Computed values

With PBEsol, we obtain for K2LiFeH6 [No. 123] a formation energy of -0.12 eV/atom.
Calculations on Mg3Ni20P6 [No. 225] with PBE yield a formation energy of -0.49 eV/atom.
Calculations on WC-type NbN [No. 187] with PBE yield a formation energy of -1.17 eV/atom. Measurements on NbN (phase not stated) find a formation enthalpy of -56.2 kcal/mol (298 K).
Calculations on Sr2TiHfO6 [No. 225] with PBEsol yield a formation energy of -3.38 eV/atom.
With PBEsol, we obtain for TaNb2VO10 [No. 38] a formation energy of -2.61 eV/atom.
Calculations on ordered AlAs0.5P0.5 [No. 115] with LDA yield a formation energy of -0.55 eV/atom.
With PBEsol, we obtain for Mg3PAs [No. 67] a formation energy of -0.46 eV/atom.
Calculations on TaW [No. 65] with PBE yield a formation energy of -0.06 eV/atom.
With PBE, we obtain for SbNbBi2Br2 [No. 187] (remark: doubtful: it includes the strain energy of another functional's geometry) a formation energy of -0.02 eV/atom.
Calculations on Ti2NbTa2C5 [Imm2] with PET-OMAD-S (machine-learned potential) yield a formation energy of -0.82 eV/atom.
With PBE, we obtain for Ag2TaNbO6 [No. 15] a formation energy of -1.96 eV/atom.
Calculations on Rb2Cu2Cl3Br3 [No. 8] with LDA (remark: doubtful) yield a formation energy of -1.44 eV/atom.
With PBEsol, we obtain for PtCuGe2 [No. 58] a formation energy of -0.26 eV/atom.
With PBE, we obtain for ZrTaC2 [No. 123] a formation energy of -0.81 eV/atom.
Calculations on V4Fe4CO [Pmmm] with PBEsol (remark: doubtful) yield a formation energy of -0.31 eV/atom.
With LDA, we obtain for FeCoNi2 [No. 8] a formation energy of 0.00 eV/atom.
With r2SCAN, we obtain for Pd4PtGe [No. 187] a formation energy of -0.19 eV/atom.
With r2SCAN, we obtain for Y2ScInN4 [No. 160] a formation energy of -1.48 eV/atom.
With PW91, we obtain for NbAg7 [Im-3m] (remark: doubtful: it includes the strain energy of another functional's geometry) a formation energy of 0.36 eV/atom.
With MS2, we obtain for KGaCuAs2 [No. 115] (remark: doubtful: it includes the strain energy of another functional's geometry) a formation energy of -0.21 eV/atom.
With SevenNet-0 (machine-learned potential), we obtain for baddeleyite-type TaNO a formation energy of -1.97 eV/atom.
Calculations on NbOsO4 [No. 65] with PBE yield a formation energy of -1.68 eV/atom.
With PBE, we obtain for Hf4Tl3 [No. 191] (remark: doubtful: it includes the strain energy of another functional's geometry) a formation energy of 0.17 eV/atom.
With LAK, we obtain for InGa5As2Sb4 [No. 156] (remark: doubtful: it includes the strain energy of another functional's geometry) a formation energy of -0.32 eV/atom.
With PET-OMat-S (machine-learned potential), we obtain for NbZr2Te6 [No. 12] a formation energy of -0.73 eV/atom.
Calculations on CuSnZnO3 [P4mm] with rev-vdW-DF2 yield a formation energy of -1.03 eV/atom.
With MACE-MPA-0 (machine-learned potential), we obtain for Zr2N [P42/mnm] a formation energy of -1.26 eV/atom.
With WC, we obtain for Ge3SiO8 [Immm] (remark: doubtful: it includes the strain energy of another functional's geometry) a formation energy of -1.96 eV/atom.
With PBEsol, we obtain for CoAgAl2 [No. 123] (FM) a formation energy of -0.35 eV/atom.
Calculations on Cr4AlPbC2 [No. 187] with LDA (remark: doubtful: it includes the strain energy of another functional's geometry) yield a formation energy of 0.03 eV/atom.
Calculations on CoAgGaSb [No. 31] with MACE-MPA-0 (machine-learned potential) yield a formation energy of 0.07 eV/atom.
Calculations on Li2PbHfSe4 [No. 25] with PET-OMat-S (machine-learned potential) yield a formation energy of -1.04 eV/atom.